Computed values

formula, space group, method, result
B3P2As, P3m1, DFT-LDA, calculated Eg 1.0 eV
trigonal Li2Ta2Se3S, P3m1, DFT-LDA, electron effective mass m* 0.45 m_e